Computed values

Q: What does r2SCAN+rVV10 give for RhAs4 in C2/c?
A: The net moment is 0.00 μB/atom.

Q: What does r2SCAN+rVV10 give for SrB2O3(OH)2 in P2_1?
A: The volume is 8.6 Å³/atom.